Computed values

gaseous InMe(NHtBu), name: (tert-butylamido)(methyl)indium | ωB97X-D3(BJ) | indium–carbon distance (centre to ligand): 2.182 Å | R_In–N: 2.035 Å | C–In–N angle: 122 °